BaCaW2O8 (space group I-4m2, #119), constrained to the BaSrW2O8 lattice by DFT-LDA -> computed VBM–CBM gap 4.47 eV
orthorhombic VIr, +2.4% [010] uniaxial strain by HSE06 hybrid DFT -> computed VBM–CBM gap 0.00 eV